Simulation summary

formula, symmetry, method, remark, YSc4N5–YAl4N5 mixing energy (I4/m endmembers as reference) [meV per atom]
YSc3AlN5, Cm, LDA, doubtful: it includes the strain energy of another functional's geometry, 56.79